DFT results

Formula & Space group & Case & expt. & Theory & Remark & Result \\
\hline
LiAuCl$_2$ & I$\bar{4}$2d, No. 122 & - & - & GGA-PBEsol & - & energy of formation -0.8 eV/atom \\
ordered Ba$_{0.5}$Ca$_{0.5}$O & P6$_3$/mmc, No. 194 & - & - & LDA & - & elastic constant C13 62.80 GPa; elastic constant C33 212.0 GPa; elastic constant C44 60.22 GPa; Poisson's ratio (Hill average) 0.271; longitudinal speed of sound in a polycrystal 5.859 km/s; transverse speed of sound in a polycrystal 3.284 km/s \\
B1 InP & - & - & - & vdW-DF-C09 & - & density of states within about 0.2 eV of the Fermi level 0.560 states/eV per atom; mean Fermi velocity 7.395 10⁵ m/s \\
Ta3NbMo2C6 & P3m1 & - & - & PET-OMAD-S (machine-learned potential) & - & energy of formation -0.4 eV/atom \\
TiTaSb & I4/mmm & +5.4% shear strain between [001] and [110] & - & GGA-PBEsol & without LO-TO splitting & top optical phonon 248 cm-1 \\
BeGaAlSe$_4$ & I$\bar{4}$, No. 82 & -1.6% equibiaxial strain in (001) & - & GGA-PBEsol & without LO-TO splitting & top optical phonon 492 cm-1 \\
ordered Ba$_{0.25}$Ca$_{0.75}$S & P4/mmm, No. 123 & - & - & GGA-PBEsol & - & volume 25 Å³/atom \\
Mg$_4$IrMn & I422, No. 97 & - & - & AM05 & - & density of states within about 0.4 eV of the Fermi level 0.727 states/eV per atom; spin polarisation near the Fermi level -47.05 %; largest spin moment on one atom 3.531 μB \\
BaMgZrSe4 & P4/nbm & +2.4% biaxial strain in the (001) plane, other dimensions held & - & HSE06 & - & lowest optical phonon at the zone centre (negative if imaginary) 37.12 cm⁻¹ \\
AcKSe$_2$ & R$\bar{3}$m, No. 166 & - & - & HSE06 & - & calculated smallest direct gap 3.599 eV \\
RbBaSrTlI$_6$ & R3, No. 146 & - & - & GGA-PBEsol & - & bulk modulus 14 GPa \\
In$_2$GaAs$_2$Sb & P$\bar{3}$m1, No. 164 & applied [0001]–[1$\bar{1}$00] shear of +3.38% & - & r²SCAN+SOC & - & calculated band gap 0.0 eV \\
ordered Ga$_{0.4}$Al$_{0.6}$P$_{0.4}$Sb$_{0.6}$ & R3m, No. 160 & P = 1.5 GPa & - & GGA-PBEsol & without LO-TO splitting & top optical phonon 380 cm-1 \\
ordered PbTi$_{0.5}$Hf$_{0.5}$O$_3$ & P4mm, No. 99 & - & - & r²SCAN & - & mean distance to the nearest neighbour 2.064 Å; lattice constant a 4.003 Å \\
ordered Mg$_{0.5}$Zn$_{0.5}$S$_{0.75}$Te$_{0.25}$ & P3m1, No. 156 & P = 6 GPa & - & HSE06 & - & lattice constant a 3.916 Å; lattice constant c 13.01 Å; density 3.873 g/cm³; mean distance to the nearest neighbour 2.374 Å; shortest distance from S to its first shell of neighbours 2.296 Å; longest distance from S to its first shell of neighbours 2.390 Å \\
Pt$_3$Au$_2$Cu & P$\bar{3}$m1, No. 164 & - & - & r²SCAN & - & density 18.69 g/cm³; mean distance to the nearest neighbour 2.700 Å; lattice constant a 2.787 Å; lattice constant c 13.77 Å; mean distance from the Au site to its 12 nearest neighbours 2.844 Å \\
kesterite Cu$_2$ZnSnSe$_4$ & - & -1% equibiaxial strain in (001) & unstrained Cu2ZnSnSe4 (I-4): band gap = 1.0 eV (direct) & HSE06 & - & calculated band gap 0.8 eV \\
Sn$_3$Se$_4$Te$_2$ & P$\bar{3}$m1, No. 164 & constrained to the Pt$_3$Se$_4$Te$_2$ lattice & - & rVV10 & - & lowest optical phonon at the zone centre (negative if imaginary) 39.07 cm⁻¹ \\
NiCN2 & P-6m2 & - & - & GGA-PBEsol & - & highest zone-centre vibration of the computed cell 1979 cm⁻¹; largest spin moment on one atom 1.005 μB \\
La$_6$Al$_2$O & Fm$\bar{3}$m, No. 225 & - & - & SevenNet-0 (machine-learned potential) & - & lowest optical phonon at the zone centre (negative if imaginary) -154.2 cm⁻¹ \\
MgZn$_2$Ga$_2$O$_6$ & R3m, No. 160 & - & - & HISS & - & calculated band gap 4.2 eV \\
In$_5$AlAs$_6$ & Pmm2, No. 25 & - & - & r²SCAN0 & - & calculated band gap 1.5 eV \\
CrAu$_2$ & P6$_3$/mmc, No. 194 & - & - & SevenNet-l3i5 (machine-learned potential) & not the ground state; doubtful: it relaxed to a cell whose proportions differ from the given one's by over 8% & lowest optical phonon at the zone centre (negative if imaginary) 24.23 cm⁻¹ \\
Cs$_2$HfCl$_4$Br$_2$ & C2/m, No. 12 & - & - & AM05 & doubtful: it includes the strain energy of another functional's geometry & energy of formation -1.9 eV/atom \\